DFT results

Within DFT-r2SCAN, a F dopant on a S site (FS) in ordered ZnSe0.25S0.75 (P-43m) (atomically ordered alloy) is found to have a shortest F–Zn bond length, q = +1 of 2.01 angstrom and a fluorine displacement from the lattice site in the +1 charge state of 0.63 angstrom.